Calculated properties

layered lithium cobaltate (R-3m, rhombohedral) by r2SCAN → density ρ 5.116 g cm⁻³, average nearest-neighbor distance 1.958 angstrom, a 2.812 angstrom, lattice parameter c 13.92 angstrom, avg. NN distance at the Li site (6 neighbors) 2.080 angstrom; vs experimental value: density 5.05 g/cm³ (layered rhombohedral), a = 2.82, c = 14.06 Å (layered)
LaScInBiO6 (Pm) by PBEsol → density ρ 6.859 g cm⁻³, average nearest-neighbor distance 2.115 angstrom, a 5.329 angstrom, length of lattice vector b 3.531 angstrom, lattice parameter c 7.783 angstrom, interaxial angle β in the conventional cell 93.55 deg
Nb3VO8 (C222) by PBEsol → density ρ 5.615 g cm⁻³, average nearest-neighbor distance 1.964 angstrom, a 5.595 angstrom, length of lattice vector b 8.654 angstrom, lattice parameter c 5.590 angstrom, avg. NN distance at the V site (6 neighbors) 2.002 angstrom
Ba2TiSnO6 (P4/mmm) by PBEsol → density ρ 6.659 g cm⁻³, average nearest-neighbor distance 2.166 angstrom, a 4.068 angstrom, lattice parameter c 8.098 angstrom, avg. NN distance at the Ba site (12 neighbors) 2.872 angstrom
B1 hafnium mononitride by LDA → density ρ 14.37 g cm⁻³, average nearest-neighbor distance 2.232 angstrom, a 4.464 angstrom, avg. NN distance at the N site (6 neighbors) 2.232 angstrom; vs experimental value: density 13.8 g/cm³, a = 4.525 Å (rock-salt)
HfNbO4 (Cmmm, orthorhombic) by PBEsol → density ρ 7.655 g cm⁻³, average nearest-neighbor distance 2.044 angstrom, a 6.794 angstrom, length of lattice vector b 6.909 angstrom, lattice parameter c 3.100 angstrom, minimum nearest-neighbour distance for Nb 2.021 angstrom
GaBSb2 (R3m, rhombohedral) by PBEsol → density ρ 5.848 g cm⁻³, average nearest-neighbor distance 2.376 angstrom, a 3.995 angstrom, lattice parameter c 19.97 angstrom, avg. NN distance at the Ga site (4 neighbors) 2.562 angstrom
Ba2TiRuO6 (P4/mmm, tetragonal) by PBE → density ρ 6.594 g cm⁻³, average nearest-neighbor distance 2.166 angstrom, a 5.736 angstrom, lattice parameter c 3.977 angstrom, avg. NN distance at the Ba site (12 neighbors) 2.850 angstrom
MgPt (P213), -1% biaxial strain in the (001) plane by PBE → density ρ 11.15 g cm⁻³, average nearest-neighbor distance 2.665 angstrom, minimum first-shell distance around Pt 2.665 angstrom, distance from Pt to its farthest first-shell neighbor 2.783 angstrom, strain along the (001) plane normal 1.170 %
ordered Ta0.5Nb0.5C (P3m1, trigonal) by PBEsol → density ρ 11.26 g cm⁻³, average nearest-neighbor distance 2.216 angstrom, a 3.145 angstrom, lattice parameter c 15.39 angstrom, minimum nearest-neighbour distance for Nb 2.219 angstrom
IrCoNiAl3 (P4mm, tetragonal) by PBEsol → density ρ 8.873 g cm⁻³, average nearest-neighbor distance 2.491 angstrom, a 2.920 angstrom, lattice parameter c 8.576 angstrom, avg. NN distance at the Co site (14 neighbors) 2.653 angstrom
NbTi3O8 (Cm, monoclinic) by PBEsol → density ρ 4.122 g cm⁻³, average nearest-neighbor distance 1.872 angstrom, a 12.15 angstrom, length of lattice vector b 3.817 angstrom, lattice parameter c 6.604 angstrom, interaxial angle β in the conventional cell 106.5 deg